We ran HSE06 ΔSCF on r²SCAN+rVV10 geometries on a surface Hf atom (bonded to 6 O, and to O of the adsorbate; 1.6 Å below the adsorbate-free surface's top heavy atom) beside the adsorbed product of the step O-H* + O-Ga(OH)2* → (O)2Ga(OH)* + H2O (earlier: GaMe3 binds at O-H and loses Me as CH4, then H2O replaces the grafted group's Me with OH, releasing CH4 (twice)) on hydroxylated monoclinic HfO2(-111) surface (2.3 terminal OH/nm², 2.3 bridging OH/nm²) (coverage 0.76 per nm²) (remark: its lab check passed, but had no case like this; its calibration, in a metal, may not carry over; the product may have lower forms; less sure for a transition metal in a compound) and found that its core-level Hf 4f7/2 binding energy (from the vacuum level of the adsorbate-free surface, calibrated to one measured line) is 21.61 eV.

When a defect pair of a C substitutional on Al and a Zr substitutional on Al in sapphire (alumina) (in its lowest form at each charge) is calculated with DFT-HSE06 (remark: not checked against measurements), the change in formation energy at a hydrostatic volume change of -1.5% (charge +2, Fermi level at the valence band top) is 330 meV, the change in formation energy at a hydrostatic volume change of +1.5% (charge +2, Fermi level at the valence band top) is -331 meV, the change in formation energy at -2% biaxial strain in the (001) plane (charge +2, Fermi level at the valence band top) is 645 meV, the change in formation energy at +2% biaxial strain in the (001) plane (charge +2, Fermi level at the valence band top) is -251 meV, the change in formation energy at -1% strain under uniaxial stress along [100] (charge +2, Fermi level at the valence band top) is 114 meV and the change in formation energy at +1% strain under uniaxial stress along [100] (charge +2, Fermi level at the valence band top) is -42 meV.

We ran DFT-HSE06 on a Sr substitutional on Ga in cubic gallium phosphide (remark: not checked against measurements) and found that its zero phonon line (electron capture at charge 0) is 1.56 eV, its relaxation energy (electron capture at charge 0) is 0.37 eV, its mean phonon energy (electron capture at charge 0) is 28 meV, its classical barrier to nonradiative capture (electron capture at charge 0) is 0.98 eV, its emission peak if radiative (electron capture at charge 0) is 1.20 eV and its emission width at 300 K (electron capture at charge 0) is 0.34 eV.

We ran DFT-PBEsol on a Pb substitutional on Zn in wurtzite zinc oxide (space group P6_3mc) (neutral) and found that its distance from Pb to O (the 3 nearest O) is 2.27 Å, its stretching force constant between Pb and O (the 3 nearest O) is 6.6 eV/Å², its distance from Pb to O (the 4th nearest O) is 2.37 Å and its stretching force constant between Pb and O (the 4th nearest O) is 4.2 eV/Å².

When 2D PbSnSe2 (SnS prototype), top Sn+Se, bottom Pb+Se (in a form with no polar shift, on the polar form's lattice) is calculated with DFT (LDA) (remark: not checked against measurements; it has no polar well), the energy relative to the polar form is 0.01 meV per 4-atom cell.

When the reaction Ti(N(CH3)2)2Cl2* → Ti(CH3NCH2)(N(CH3)2)Cl2* + H* on Al-terminated γ-TiAl(110) precovered with 3.7 CH3CH(CH2)CH3 per nm² (1.37 nm² cell) is calculated with optB88-vdW//rev-vdW-DF2 (remark: the same calculation in rev-vdW-DF2 missed its lab check on clean surfaces' barriers; the surface itself rearranges; the barrier may be too high, as the path starts above the reactants' lowest state; the layer rearranges into a higher form than its reference, and a lower one may exist; may include a further rebuilding of the surface), the activation barrier from the adsorbed reactant is 1.95 eV.

When Al(C2H5)2F* dissociation to Al(C2H5)2* + F* on the RuAl(110) surface exposing both Al and Ru is calculated with optB88-vdW//rev-vdW-DF2 (remark: this method puts whole depositions too far uphill), the reaction energy (each species adsorbed separately) is 0.57 eV.

When SiHI2* dissociation to SiHI* + I* on the Ti5Si3(0001) surface exposing both Si and Ti is calculated with rev-vdW-DF2 (remark: the program warned about an electronic state; further bonds break past the saddle), the Si-I distance in the transition state (breaking bond) is 3.03 Å, the magnitude of the transition state's imaginary frequency (rigid slab) is 13 cm-1, the net Bader charge on the adsorbate in the transition state is -0.87 e and the zero-point correction to the forward barrier is -0.03 eV.

When the reaction Si-C + HBr → Si-Br + H-C of one molecule with one Si-C bond in organosilicate glass (SiCOH) with CH2 as a quarter of its bridges (modelled as Si32C16O48H32) (at one 1.85 Å bond picked as typical, with the attacked Si bonded to 2 O and 2 C, and the leaving C to 2 H and 2 Si at angles of 109°, 109° and 110° to the bond) is calculated with transition-state theory on r²SCAN+rVV10 (remark: not checked against measurements; the glass is a bond-switching model; no tunnelling or back reaction), the log10 of the prefactor in s⁻¹ (including the zero-point term, 900 °C) is 12.8.

We ran RPBE//rev-vdW-DF2 on [CH3][N]1[SiH]2[N]([CH3])[C]12[CH3] adsorbed on Ni(111) (remark: the same calculation in rev-vdW-DF2 missed its lab check on binding energies; some starts fell apart, so it may be short-lived) and found that its harmonic free energy of adsorption at 10 Pa (200 °C) is -1.06 eV, its harmonic free energy of adsorption at 10 Pa (300 °C) is -0.79 eV and its harmonic free energy of adsorption at 10 Pa (400 °C) is -0.51 eV.

When an O atom (neighbours Ga at 1.85 Å (which has 4 O), Ga at 1.91 Å (5 O), Ga at 1.96 Å (5 O); 2.31 Å from the defect) at an O vacancy (charge +2; the missing O was bonded to 4 Ga; nearest metals Ga at 2.1 Å, Ga at 2.2 Å, Ga at 2.3 Å, Ga at 2.5 Å and Ga at 3.4 Å) in amorphous Ga2O3 (1 eV broadening, energy scale calibrated to ZnO's measured peak) is calculated with r²SCAN with a full core hole (remark: such values missed their lab check; a learned potential made the glass), the onset of the O K-edge absorption (where the cross-section reaches 0.25 Mb) is 532.62 eV, the centroid of the O K-edge absorption (over 528 to 548 eV) is 538.87 eV, the peak energy of the O K-edge absorption (1st of 4 peaks) is 533.8 eV, the peak energy of the O K-edge absorption (2nd of 4 peaks) is 535.4 eV, the peak energy of the O K-edge absorption (3rd of 4 peaks) is 537.3 eV and the peak energy of the O K-edge absorption (4th of 4 peaks) is 541.7 eV.

We ran DFT-HSE06 on Zn_Hf near the a-HfO2/a-In3GaZn2O8 interface (5.4 Å into the amorphous HfO2 from interface 1, at a site bonded to 6 O) (remark: one site in one model; a metastable level; involves a charge at which the stack's own anions bond to each other; this method missed its lab check) and found that its transition level above valence band of amorphous In3GaZn2O8 (0/-1) is 1.66 eV, its transition level below conduction band of amorphous In3GaZn2O8 (0/-1) is 0.60 eV, its transition level above valence band of amorphous HfO2 (0/-1) is 2.13 eV and its transition level below conduction band of amorphous HfO2 (0/-1) is 3.42 eV.

We ran RPBE on a Si dangling bond (backed by three Si) near the interface of SiO2 on Si0.75Ge0.25(001) strained to Si (0.8 Å into the Si0.75Ge0.25 from interface 2, total charge 0, reaction: Si-H + NH3 → Si-NH2 + H2) (remark: one path at one site in one model; not checked against measurements) and found that its forward barrier is 0.93 eV, its reverse barrier is 0.89 eV and its reaction energy (final less initial state) is 0.05 eV.

When the reaction IrF6* → IrF5* + F* on Si-terminated IrSi(011) (axes b < a < c) precovered with 7.6 I per nm² (1.57 nm² cell) is calculated with RPBE//rev-vdW-DF2 (remark: the layer rearranges into a higher form than its reference, and a lower one may exist), the activation barrier from the adsorbed reactant is 0.11 eV.

We ran ωB97M-V/SMD//B3LYP-D4 on the intermediate in aqueous HF cleavage of the Ti-N bond of Ti(OH)3-NH2, a cluster model of an oxidised Ti nitride surface (3 further explicit waters, etchant at 1 mol/L, a path on which the metal first binds the new group; at this point: with the bond whole and a new group other than water on the metal) and found that its Ti-N Wiberg bond order (bond to the leaving group) is 0.35 and its Ti-F Wiberg bond order (new bond) is 0.54.

When the reaction P=O + H2 → P(H)-OH of one molecule with one P=O bond in Si32P4O74 model of phosphosilicate glass with one phosphorus atom per eight silicon atoms (at one 1.46 Å bond picked for a low transition state, with the attacked P bonded to 4 O, and the double bond's O to 1 P, at the transition state) is calculated with r²SCAN+rVV10 (remark: the glass is a bond-switching model; other bonds change too; the highest of 2 saddles), the distance from the attacked P to the double bond's O is 1.58 Å, the distance from the attacked P to the molecule's attacking H is 1.82 Å, the distance from the molecule's attacking H to the transferred H is 1.85 Å and the distance from the double bond's O to the transferred H is 0.97 Å.

When Ru substituting for Cu at the Σ5 (210)[001] symmetric tilt grain boundary in fcc Cu (one Ru atom per 0.14 nm² of boundary, pulled along its normal at 0 K with the lateral lattice held, 30-site bicrystal 3.6 Å across at its narrowest with boundaries 12 Å apart, strain counted from the clean bicrystal's length) is calculated with DFT-r2SCAN (remark: not fully relaxed), the radius of the largest void, to the nearest nucleus (at 30% strain) is 3.1 Å and the largest lateral slip between neighbouring atoms (at 30% strain) is 0.4 Å.

When an H on metal at an O vacancy holding two H (charge 0) in a-InZnO (In:Zn = 5:1) is calculated with HSE06 on r²SCAN geometries (remark: such values missed their lab check, which had only other elements; a learned potential made the glass; some sites aren't minima in HSE06; some sites include a lasting rearrangement of the glass), the size of the quadrupole coupling C_Q of ²H (mean over the 5 sites where it's bonded to 1 In and 1 Zn) is 0.048 MHz.

We ran HISS on interstitial O near SiO2 on the (0001) and (000-1) faces of 4H-SiC (0.3 Å into the 4H-SiC from interface 1, the Si face, (0001), of 4H-SiC against SiO2, bonded to 1 C + 1 Si at charge 0, bonded to 2 Si at charge -2, Fermi level at the VBM of 4H-SiC, against O2 molecules) (remark: one site in one model; the defect moves or rebonds away from this site; its depth differs with its charge; not checked against measurements) and found that its formation energy (charge -2) is 4.73 eV.

We ran ωB97M-V//ωB97X-D3(BJ) on the gas-phase abstraction reaction of ReF6 with SiCl3 to give ReF5 and SiCl3F (remark: this method missed its lab check on transition metals' reaction enthalpies; strong spin-orbit coupling is left out) and found that its reaction enthalpy at 298 K is -285.9 kJ/mol, its Gibbs energy of reaction at 100 °C and 1 bar is -286.5 kJ/mol, its Gibbs energy of reaction at 200 °C and 1 bar is -286.8 kJ/mol, its Gibbs energy of reaction at 300 °C and 1 bar is -287.1 kJ/mol and its Gibbs energy of reaction at 400 °C and 1 bar is -287.5 kJ/mol.

When the reaction Si-Si + H2 → Si-H + H-Si of one molecule with one Si-Si bond in amorphous SiOₓ with x = 1.5 (modelled as Si44O66) (at one 2.36 Å bond picked for a low transition state, with the attacked Si bonded to 2 O and 2 Si, and the leaving Si to 2 O and 2 Si at angles of 97°, 115° and 117° to the bond, at the transition state) is calculated with r²SCAN+rVV10 (remark: the glass is a bond-switching model; other bonds change too; the highest of 2 saddles), the Bader charge of the attacked Si is 1.86 e, the Bader charge of the leaving Si is 1.84 e, the Bader charge of the molecule's attacking H is -0.46 e and the Bader charge of the transferred H is -0.69 e.

We ran DFT-r2SCAN on an O atom (bonded to 3 In; 3.83 Å from the defect) at an O vacancy (charge 0; the missing O was bonded to 4 In; nearest metals In at 1.8 Å, In at 1.9 Å, In at 2.3 Å, In at 2.8 Å and Zn at 3.8 Å) in amorphous oxide with a metal composition of In:Ga:Zn = 3:1:1 (remark: not checked against measurements; a learned potential made the glass; the structure isn't a minimum in HSE06; includes a lasting rearrangement of the glass; with the core hole its sign may differ) and found that its initial-state O 1s binding-energy shift (relative to its element's mean in the defect-free film) is -0.21 eV and its initial-state O 1s binding-energy shift (relative to the same atom without the defect) is -0.07 eV.

When a C atom (bonded to 3 H and N; one of 4 alike) of intact adsorbed SiMe2(NMe2)2 on clean Cu2O(111) (coverage 0.81 per nm²) is calculated with r²SCAN+rVV10 (remark: another termination may be more stable; the surface is metastable, as it has a lower form), the shortest bond length C-H is 1.09 Å, the longest bond length C-H is 1.10 Å, the bond length C-N is 1.46 Å and the height above the adsorbate-free surface's top heavy atom is 2.1 Å.

We ran PBE0-D3(BJ)//ωB97X-D3(BJ) on the gas-phase formation of SiH2(OCH3)2 and AlH2(CH3O) from SiH(OCH3)3 and AlH3 via ligand exchange (remark: not checked against measurements) and found that its reaction enthalpy at 298 K is -19.2 kJ/mol.

We ran DFT-r2SCAN on an In substitutional on W in cubic WN (tungsten mononitride) (space group Pm-3m) and found that its Bader charge of In is 1.33 e, its magnetic moment of In is 0 μB, its relaxation volume is 4.5 Å³ and its shortest In-N distance is 2.16 Å.

We ran DFT-HSE06 on B on Si's site next to C on N's site in Si2N2O (space group Cmc21) (in its lowest form at each charge) (remark: not checked against measurements) and found that its transition level above valence band (0/-1) is 1.51 eV, its pressure coefficient of the transition level's height above the valence band (0/-1) is 50 meV/GPa and its pressure coefficient of the transition level's depth below the conduction band (0/-1) is 8 meV/GPa.

When the aqueous conversion of [Sr(C2HO4)(H2O)6]⁺ (dodecahedral, singlet, ligand bound by 2 carboxyl O, protonated at carboxyl O) to [Sr(C2HO4)(H2O)5]⁺ (pentagonal bipyramidal, singlet, ligand bound by 2 carboxyl O, protonated at carboxyl O) (balanced by liquid water; ligand, in any protonation state: oxalate) is calculated with ωB97M-V/SMD//B3LYP-D4 with no outer waters (remark: not checked against measurements), the standard Gibbs energy change at 25 °C is 11.0 kJ/mol.

We ran LAK ΔSCF on r²SCAN geometries on an O atom (neighbours Ga at 1.84 Å (which has 4 O), Ga at 1.86 Å (4 O), In at 2.14 Å (5 O); 2.4 Å from the defect) at interstitial H (charge -1; as H on metal; nearest metals Ga at 1.9 Å, In at 1.9 Å, Ga at 3.0 Å, Ga at 3.2 Å and Ga at 3.3 Å) in amorphous oxide with a metal composition of In:Ga:Zn = 2:3:1 (remark: not checked against measurements; a learned potential made the glass; usually not the lowest form at this charge; without the cell's charged background, about 0.2 eV higher per unit of positive charge) and found that its core-level O 1s binding-energy shift (relative to its element's mean in the defect-free film) is -0.32 eV.

We ran optB88-vdW//rev-vdW-DF2 on the reaction Co(acac)3* → Co(acac)2* + acac* on Co/Si-terminated CoSi2(110) (acac: acetylacetonate) (remark: the same calculation in rev-vdW-DF2 missed its lab check; DFT didn't follow the whole path) and found that its activation barrier from the adsorbed reactant is 0.67 eV and its energy of the transition state relative to the gas-phase reactant is -1.34 eV.

We ran DD-PBE0 on HSE06 geometries on a defect pair of a N substitutional on C and a S substitutional on C in 4H-silicon carbide (space group P6_3mc) (4H polytype, charge 0, spin 1/2, on the hexagonal site of C and the quasi-cubic site of C, about Cs symmetry, nucleus: N with 4 Si at 1.82 to 2.03 Å, part of the defect, 5.2 Å from the atom with the most spin) (remark: probably depends on the cell's size) and found that its isotropic ¹⁴N hyperfine coupling a is 0.49 MHz, its axial ¹⁴N hyperfine coupling b (A∥ = a + 2b) is 0.20 MHz, its quadrupole coupling eQVzz/h of ¹⁴N is -0.88 MHz and its net spin on the atom (in its Voronoi cell) is 0.003 electrons.

When the (21-30) 180° domain wall in wurtzite CuI (an IDB* with a kink every 2½ cells, whose step moves those kinks) is calculated with r²SCAN+rVV10 (remark: not checked against measurements; the functionals may have ended in unlike forms of the wall; a lower form on the path isn't counted), the wall energy is 10.7 mJ/m².

We ran PBEsol on r²SCAN geometries on vacancy-assisted diffusion of substitutional Cd on N sites in tetragonal N2 Ta1 Ti1 (space group I4_1/amd) (an ordered alloy) (remark: the same calculation in r2SCAN missed its lab check; diffusion in real samples may be far faster) and found that its activation energy of diffusion with equilibrium vacancies (against N2) is 4.35 eV.